Simulation summary

1. monoclinic PdSe6Cl2 (P21/c), P-for-Se substitution (site 1 of 3), 1/24 substitution: rVV10 net magnetic moment of the simulation cell (spin only) 1 Bohr magnetons, largest single-site spin moment (m_max) 0.362 Bohr magnetons